Simulation summary

Sc4Rh8Zn2InGe [C2/m] by DFT (LDA) (remark: doubtful: it includes the strain energy of another functional's geometry) => E_form -0.9 eV atom⁻¹
KNaGe2As2(11-20) surface [P3m1], 5.7 Å thick by DFT-PBEsol => calculated minimum direct band gap 1.086 eV
Sr2Pd2CuGe3 [Pm] by DFT-PBEsol => density of states N(E) averaged over approximately E_F ± 0.4 eV 0.549 states/eV per atom
Mg2LaPt2 [P2/m], substitutional Ca on the Mg site, 1 out of 12 by DFT-PBEsol => ΔE_sub 0.6 eV
MgPt2Si2 [C2/m], neutral C interstitial, 30-atom cell by DFT-r2SCAN => largest displacement of a host atom 0.512 Å
NbWS2Se2 [P3m1], As substituting for Se (site 3 of 4), 1 in 16 by GFN1-xTB (tight binding) => density of states N(E) averaged over approximately E_F ± 0.4 eV 0.615 states/eV per atom
NiIn6Bi2 [P31m], neutral native Bi interstitial, vs. pure elements, 27 atoms/cell by SevenNet-0 (machine-learned potential) (remark: doubtful: the cell, or its vacuum, may be too small for this result) => E_form -0.2 eV
MoCoNi2Si5(100) surface [I-4m2], 3.8 Å thick by vdW-DF2 => work function Φ 4.8 eV
In6P4AsSb [C2], neutral vacant P site (site 4 of 4), vs. pure elements, 36 atoms/cell by DFT-PBEsol => E_form 1.8 eV
BaPdZn2(001) surface [Cmcm], 3.8 Å thick by DFT (LDA) => density of states N(E) averaged over approximately E_F ± 0.2 eV 0.231 states/eV per atom
Ca2LuSbO6(11-20) surface [R-3], 8.6 Å thick by DFT-HSE06 => E_vac − E_CBM 2.9 eV
ordered Cd0.625Hg0.375Te [Cm], substitutional Zn on the Hg site (site 1 of 3), 1 out of 6 by SOGGA => calculated ε(lowest unoccupied) − ε(highest occupied) 0.026 eV
TaSiC2 [R3m], neutral vacant C site (site 6 of 8), vs. pure elements, 48 atoms/cell by DFT-HSE06 (remark: doubtful: it includes the strain energy of another functional's geometry) => E_form 0.8 eV
TiRhCuAl [F-43m], substitutional Ga on the Al site, 1 out of 8 by rev-vdW-DF2 => density of states N(E) averaged over approximately E_F ± 0.4 eV 0.703 states/eV per atom
BeHgZn2Te4 [I-4], neutral Li interstitial defect, vs. pure elements, 32 atoms/cell by r2SCAN+D4 => E_form 0.3 eV
Ru4Pt(10-10) surface [P6_3/mmc], 7.0 Å thick by DFT-PBEsol => work function Φ 5.1 eV
Ta5MoN6 [P31m], substitutional As on the N site (next to 5 Ta), 1 out of 18 by DFT-r2SCAN => a 5.266 Å, unit-cell parameter c 5.849 Å, average bond length at the dopant site (5 nearest neighbors) 2.392 Å, relative change in mean atomic volume 3.854 %
NiAu2Sb6(11-20) surface [P-31m], 6.8 Å thick by DFT-r2SCAN (remark: doubtful: the gap is so narrow that the bands may be crossed or inverted) => calculated energy band gap 0.0 eV
CaYSeS(11-20) surface [R3m], 9.9 Å thick by TM => density of states N(E) averaged over approximately E_F ± 0.2 eV 0.554 states/eV per atom
InSc3O6 [Cm] by DFT (LDA) (remark: doubtful: it includes the strain energy of another functional's geometry) => E_form -3.4 eV atom⁻¹
CaV4O10 [Pm], Zr substituting for V (site 1 of 4), 1 in 8 by BEEF-vdW (remark: doubtful: the result may have an error that comes from the set-up or the analysis) => spin polarization around the Fermi energy -6.01 %, total spin magnetic moment of the cell 0.323 μB
ZrTa2SiC4(11-20) surface [P3m1], 5.0 Å thick by PET-OMat-S (machine-learned potential) => surface energy γ 1.7 J m⁻²
yttrium tetraboride (YB4) [P4/mbm], substitutional Bi on the Y site, 1 out of 8 by rev-vdW-DF2 (remark: doubtful: it includes the strain energy of another functional's geometry) => ΔE_sub 5.5 eV
Mo2CoAl9 [P1], neutral vacant Al site (site 2 of 5), 36 atoms/cell by DFT-HSE06 => density of states N(E) averaged over approximately E_F ± 0.4 eV 0.312 states/eV per atom